DFT results

HSE06 with spin-orbit coupling where it matters, over all directions gives SrZr2O5 (space group Pnma) an effective mass of electrons of 1.01 m0.

r²SCAN+rVV10 predicts that copper aluminum telluride (CuAlTe<sub>2</sub>) (space group I-42d) has an effective mass of electrons of 0.42 m0.

r²SCAN, without spin-orbit coupling, over all directions gives Tl<sub>3</sub>VSe<sub>4</sub> (space group I-43m) an effective mass of electrons of 2.14 m0.

HSE06 with spin-orbit coupling where it matters, over all directions gives ordered Hg<sub>0.5</sub>Cd<sub>0.5</sub>O (space group C2/m) (carriers: both) an effective mass of electrons of 0.37 m0.

HSE06 with spin-orbit coupling where it matters, over all directions gives cubic pyrochlore scandium pyrogermanate an effective mass of electrons of 1.97 m0.

r²SCAN+rVV10, without spin-orbit coupling, over all directions predicts that BiGa<sub>2</sub>S<sub>4</sub> (space group P4/nnc) has an effective mass of electrons of 2.79 m0.

When In2Se3 (phase not stated) is measured, the electron mass is 0.24 m_e. r²SCAN+rVV10, without spin-orbit coupling, over all directions predicts that γ-diindium triselenide has an effective mass of electrons of 0.16 m0.

r²SCAN+rVV10 gives Ca<sub>2</sub>VO<sub>3</sub> (space group P-3m1) an effective mass of electrons of 1.77 m0.

r²SCAN+rVV10, without spin-orbit coupling, over all directions gives Ba2CdS3 (space group Pnma) an effective mass of electrons of 0.53 m0.

r²SCAN, without spin-orbit coupling, over all directions gives La3YO6 (space group R-3) an effective mass of electrons of 0.63 m0.

r²SCAN, without spin-orbit coupling, over all directions predicts that Cu2ZnSiSe2S2 (space group P1) has an effective mass of electrons of 0.20 m0.

r²SCAN, without spin-orbit coupling, over all directions predicts that Ba4CdSn11O16 (space group Pm) has an effective mass of electrons of 2.86 m0.

r²SCAN, without spin-orbit coupling, over all directions gives half-Heusler ScPtSb an effective mass of electrons of 1.08 m0.

r²SCAN+rVV10 predicts that AlLiSe2 (space group Pna2_1) has an effective mass of electrons of 0.35 m0.

r²SCAN+rVV10 gives Ho5V2O12 (space group C2/m) an effective mass of electrons of 4.88 m0.

r²SCAN+rVV10 predicts that Ag<sub>3</sub>Sc(PO<sub>4</sub>)<sub>2</sub> (space group C2/m) has an effective mass of electrons of 0.60 m0.

r²SCAN, without spin-orbit coupling, over all directions predicts that CuHg<sub>2</sub>AlS<sub>4</sub> (space group I-42m) has an effective mass of electrons of 0.13 m0.

HSE06 with spin-orbit coupling where it matters, over all directions gives double perovskite Ca<sub>2</sub>InTaO<sub>6</sub> an effective mass of electrons of 0.82 m0.

HSE06 with spin-orbit coupling where it matters, over all directions gives Sr<sub>3</sub>Ga<sub>2</sub>O<sub>6</sub> (space group I4/mmm) an effective mass of electrons of 0.41 m0.

r²SCAN+rVV10 gives Al(SO<sub>4</sub>)F (space group P-1) an effective mass of electrons of 0.54 m0.

r²SCAN, without spin-orbit coupling, over all directions predicts that α-strontium aluminate has an effective mass of electrons of 0.44 m0.

HSE06 with spin-orbit coupling where it matters, over all directions gives MgCdGe<sub>2</sub>P<sub>4</sub> (space group I-4) (carriers: electrons) an effective mass of electrons of 0.35 m0.

r²SCAN+rVV10, without spin-orbit coupling, over all directions gives wolframite-type scandium tantalate an effective mass of electrons of 2.33 m0.

r²SCAN, without spin-orbit coupling, over all directions predicts that Ca<sub>3</sub>PbSe<sub>4</sub> (space group Pmmm) has an effective mass of electrons of 0.23 m0.

HSE06 with spin-orbit coupling where it matters, over all directions gives wurtzite-derived beryllium silicon nitride an effective mass of electrons of 0.46 m0.

r²SCAN+rVV10, without spin-orbit coupling, over all directions predicts that MgCdZn2Se4 (space group I-4) has an effective mass of electrons of 0.15 m0.

HSE06 with spin-orbit coupling where it matters, over all directions predicts that ordered Sn<sub>0.5</sub>Ge<sub>0.5</sub>O<sub>2</sub> (space group Cmmm) has an effective mass of electrons of 0.24 m0.

r²SCAN, without spin-orbit coupling, over all directions gives Ga<sub>2</sub>GeSe (space group I-42d) an effective mass of electrons of 0.06 m0.

r²SCAN+rVV10 gives tricalcium aluminate (Ca<sub>3</sub>Al<sub>2</sub>O<sub>6</sub>) (space group I4/mmm) an effective mass of electrons of 0.92 m0.

r2SCAN gives ordered ZnSe<sub>0.25</sub>S<sub>0.75</sub> (space group I-42m) an effective mass of electrons of 0.18 m0.

HSE06 with spin-orbit coupling where it matters, over all directions gives Cu<sub>2</sub>CdSiO<sub>4</sub> (space group I-4) an effective mass of electrons of 0.44 m0.

r²SCAN, without spin-orbit coupling, over all directions predicts that 2H-YCuO<sub>2</sub> has an effective mass of electrons of 0.83 m0.